Simulation summary

## gaseous Si(tBu)F2, name: (tert-butyl)difluorosilicon
ωB97M-V without VV10//ωB97X-D3(BJ) results
dipole moment μ: 2.36 D

## gaseous Hf(thd)3(NO3), from the crystal with space group P-1, 2 formula units per primitive cell, an ordered model of a disordered crystal
rev-vdW-DF2 results
μ: 4.98 D
mean Hf-O bond length: 2.179 angstrom

## gaseous HfCp(NEtMe)3
PBE0-D3(BJ) results
μ: 0.20 D
ε_HOMO: -5.57 eV
theoretical HOMO/LUMO gap, ΔE_H-L: 5.32 eV
zero-point vibrational correction: 1087.3 kJ mol⁻¹
standard molar entropy at 298 K: 681 J/(mol K)
harmonic wavenumber of the strongest infrared band: 2970 1/cm

## neutral Ca atom interacting with a neutral Ti atom in vacuum, lowest state found, positive when the dipole vector (− to +) points toward Ti
scalar-relativistic r²SCAN results
dipole moment at R = 1.1 Å: 0.45 D
dipole moment at R = 1.2 Å: 0.20 D
dipole moment at R = 1.3 Å: -0.17 D
dipole moment at R = 1.4 Å: -0.58 D
dipole moment at R = 1.5 Å: -0.99 D
dipole moment at R = 1.6 Å: -1.33 D

## gaseous InMe2(SiCl3)
PBE0-D3(BJ) results
μ: 3.57 D
ε_HOMO: -7.25 eV
theoretical HOMO/LUMO gap, ΔE_H-L: 5.22 eV
zero-point vibrational correction: 200.8 kJ mol⁻¹
standard molar entropy at 298 K: 501 J/(mol K)
harmonic wavenumber of the strongest infrared band: 551 1/cm

## gaseous IrH2(Me-amd)(CO)2, Me-amd: N,N'-dimethylacetamidinate
ωB97X-D3(BJ) results
μ: 3.62 D

## neutral Ga atom interacting with a neutral Ir atom in vacuum, lowest state found, positive when the dipole vector (− to +) points toward Ir
scalar-relativistic r²SCAN results
dipole moment at R = 0.35 Å: 1.30 D
dipole moment at R = 0.4 Å: -3.70 D
dipole moment at R = 0.45 Å: -1.76 D
dipole moment at R = 0.5 Å: -1.18 D
dipole moment at R = 0.6 Å: -0.46 D
dipole moment at R = 0.7 Å: -0.17 D

## gaseous Ti(SiBrCl2)Br3
ωB97X-D3(BJ) results
μ: 1.63 D

## gaseous Zn(GeH3)Cl, name: chloro(germyl)zinc
ωB97M-V without VV10//ωB97X-D3(BJ) results
dipole moment μ: 2.09 D

## neutral Ne atom interacting with a neutral Nb atom in vacuum, lowest state found, positive when the dipole vector (− to +) points toward Nb
scalar-relativistic r²SCAN results
dipole moment at R = 1.1 Å: -2.05 D
dipole moment at R = 1.2 Å: -2.06 D
dipole moment at R = 1.3 Å: -2.29 D
dipole moment at R = 1.4 Å: -3.73 D
dipole moment at R = 1.5 Å: -2.96 D
dipole moment at R = 1.6 Å: -2.42 D

## gaseous Rh(C2H5)Cl2
ωB97X-D3(BJ) results
remark: a ground state's spin is unsure
μ: 6.08 D

## gaseous AlMeCl2(C2H4)
PBE0-D3(BJ) results
μ: 3.94 D
ε_HOMO: -8.22 eV
theoretical HOMO/LUMO gap, ΔE_H-L: 6.56 eV
zero-point vibrational correction: 242.9 kJ mol⁻¹
standard molar entropy at 298 K: 417 J/(mol K)
harmonic wavenumber of the strongest infrared band: 1044 1/cm

## gaseous GeH3(OiPr), name: isopropoxygermane
ωB97M-V without VV10//ωB97X-D3(BJ) results
dipole moment μ: 1.14 D

## gaseous SiCl2BrI, name: bromodichloroiodosilane
ωB97M-V without VV10//ωB97X-D3(BJ) results
dipole moment μ: 0.41 D

## neutral Ti atom interacting with a neutral Hg atom in vacuum, lowest state found, positive when the dipole vector (− to +) points toward Hg
scalar-relativistic r²SCAN results
dipole moment at R = 2.2 Å: -0.67 D
dipole moment at R = 2.4 Å: -0.60 D
dipole moment at R = 2.6 Å: -0.61 D

## an isolated pair of neutral Rb and Bi atoms, lowest electronic state found, positive if the Bi end is positive
scalar-relativistic r²SCAN results
dipole moment at R = 0.35 Å: -3.72 D
dipole moment at R = 0.4 Å: -1.79 D
dipole moment at R = 0.45 Å: -0.09 D
dipole moment at R = 0.5 Å: -1.00 D
dipole moment at R = 0.6 Å: -3.01 D
dipole moment at R = 0.7 Å: -4.86 D

## gaseous OsO2(SiH3O)2
ωB97X-D3(BJ) results
μ: 1.97 D

## neutral Te atom interacting with a neutral Au atom in vacuum, lowest state found, positive when the dipole vector (− to +) points toward Au
scalar-relativistic r²SCAN results
dipole moment at R = 0.4 Å: -0.94 D
dipole moment at R = 0.45 Å: -1.28 D
dipole moment at R = 0.5 Å: -1.41 D
dipole moment at R = 0.6 Å: -2.64 D
dipole moment at R = 0.7 Å: -2.34 D
dipole moment at R = 0.8 Å: 0.27 D

## gaseous MoO2S, name: dioxosulfidomolybdenum
ωB97M-V without VV10//ωB97X-D3(BJ) results
dipole moment μ: 4.12 D

## gaseous MoO2(NH2)2
PBE0-D3(BJ) results
μ: 3.91 D
ε_HOMO: -7.70 eV
theoretical HOMO/LUMO gap, ΔE_H-L: 5.87 eV
zero-point vibrational correction: 149.3 kJ mol⁻¹
standard molar entropy at 298 K: 344 J/(mol K)
harmonic wavenumber of the strongest infrared band: 368 1/cm

## gaseous YCp3(OH2)
PBE0-D3(BJ) results
μ: 2.89 D
ε_HOMO: -5.46 eV
theoretical HOMO/LUMO gap, ΔE_H-L: 4.61 eV
zero-point vibrational correction: 725.0 kJ mol⁻¹
standard molar entropy at 298 K: 555 J/(mol K)
harmonic wavenumber of the strongest infrared band: 406 1/cm

## gaseous AlCl2(Me-amd), name: dichloro(N,N'-dimethylacetamidinato)aluminium
ωB97M-V without VV10//ωB97X-D3(BJ) results
dipole moment μ: 6.67 D

## neutral O atom interacting with a neutral Rb atom in vacuum, lowest state found, positive when the dipole vector (− to +) points toward Rb
scalar-relativistic r²SCAN results
dipole moment at R = 0.15 Å: 0.36 D
dipole moment at R = 0.2 Å: 0.18 D
dipole moment at R = 0.25 Å: -0.59 D
dipole moment at R = 0.3 Å: -0.28 D
dipole moment at R = 0.35 Å: 0.13 D
dipole moment at R = 0.4 Å: 0.15 D

## gaseous MgCp2(OMe2)
PBE0-D3(BJ) results
μ: 4.76 D
ε_HOMO: -5.64 eV
theoretical HOMO/LUMO gap, ΔE_H-L: 5.18 eV
zero-point vibrational correction: 652.7 kJ mol⁻¹
standard molar entropy at 298 K: 519 J/(mol K)
harmonic wavenumber of the strongest infrared band: 784 1/cm

## gaseous TaCl3(OEt), name: trichloro(ethoxo)tantalum
ωB97M-V without VV10//ωB97X-D3(BJ) results
dipole moment μ: 3.86 D

## gaseous Ir((CH3)3CNH)F5
ωB97X-D3(BJ) results
remark: spin-contaminated
μ: 9.10 D

## an isolated pair of neutral He and Ba atoms, lowest electronic state found, positive if the Ba end is positive
scalar-relativistic r²SCAN results
dipole moment at R = 3.75 Å: -0.91 D
dipole moment at R = 4 Å: -0.66 D

## gaseous PtH(CH3)2(NH2)(CO)2
ωB97X-D3(BJ) results
μ: 1.68 D

## neutral Cl atom interacting with a neutral Co atom in vacuum, lowest state found, positive when the dipole vector (− to +) points toward Co
scalar-relativistic r²SCAN results
dipole moment at R = 0.2 Å: -3.60 D
dipole moment at R = 0.25 Å: -5.10 D
dipole moment at R = 0.3 Å: -3.73 D
dipole moment at R = 0.35 Å: -2.55 D
dipole moment at R = 0.4 Å: -1.71 D
dipole moment at R = 0.45 Å: -1.34 D

## gaseous SnEt3Cl, name: chlorotriethyltin
ωB97M-V without VV10//ωB97X-D3(BJ) results
dipole moment μ: 3.28 D

## gaseous NbCl5(CO), name: carbonylpentachloroniobium
ωB97M-V without VV10//ωB97X-D3(BJ) results
dipole moment μ: 1.10 D

## gaseous NbCl4(OMe)
PBE0-D3(BJ) results
μ: 4.08 D
ε_HOMO: -8.63 eV
theoretical HOMO/LUMO gap, ΔE_H-L: 5.39 eV
zero-point vibrational correction: 124.9 kJ mol⁻¹
standard molar entropy at 298 K: 440 J/(mol K)
harmonic wavenumber of the strongest infrared band: 1188 1/cm